formula & space group & case & functional & result \\
\hline
As$_2$Ca$_3$MgN$_2$Zn$_2$ & Pm, monoclinic & lattice fixed to that of Ca$_3$CdZn$_2$N$_2$As$_2$ & HSE06 & calculated band gap 1.2 eV \\
Ni2CuSb & P4/mmm & - & PET-OMat-S (machine-learned potential) & shear modulus (Hill average) 46.48 GPa; Young's modulus (Hill average) 126.1 GPa; elastic constant C11 214.3 GPa; elastic constant C12 93.74 GPa; elastic constant C13 127.7 GPa; elastic constant C33 188.0 GPa \\